Task: estimate the HSE06 hybrid DFT result for WScO4 in Cmmm, #65.
Answer: density of states within about 0.2 eV of the Fermi level 0.094 states/eV per atom

Q: What does optPBE-vdW give for the (11-20) surface of Zr2TiVN4 in R3m (4.6 Å film)?
A: The density of states within about 0.2 eV of the Fermi level is 0.633 states/eV per atom.

Q: What does optB88-vdW give for the (110) surface of MoW5 in C2/m, #12 (6.0 Å thick layer)?
A: The density of states within about 0.2 eV of the Fermi level is 1.111 states/eV per atom.

Task: estimate the HSE06 hybrid DFT result for CuLa2Si in R3m, #160.
Answer: density of states within about 0.2 eV of the Fermi level 0.611 states/eV per atom and mean Fermi velocity 4.034 10⁵ m/s